Calculations on an ultrathin sheet of ordered GeSe0.5Te0.5 with GGA-PBEsol (remark: doubtful) yield an ionization energy of 4.20 eV.
With HSE06, we obtain for Pd5Ag2Te (#107) (+2.4% uniaxial deformation along [001], cell otherwise fixed) a theoretical band gap of 0.00 eV.